Computed values

Compound & System & Functional & Remark & Share of the carriers on layer 1 from the bottom with 3×10¹³ holes per cm² & Share of the carriers on layer 2 from the bottom with 3×10¹³ holes per cm² & Share of the carriers on layer 3 from the bottom with 3×10¹³ holes per cm² & Share of the carriers on layer 1 from the bottom with 1×10¹³ holes per cm² & Share of the carriers on layer 2 from the bottom with 1×10¹³ holes per cm² & Share of the carriers on layer 3 from the bottom with 1×10¹³ holes per cm² \\
\hline
a 3-layer stack of BN in Ab Bc Ca stacking & sites lettered from the bottom, anions in capitals, doped by two symmetric gates, carriers at 300 K, atoms held fixed & r²SCAN+rVV10 & not checked against measurements & 0.57 & 0.18 & 0.25 & 0.75 & 0.19 & 0.06 \\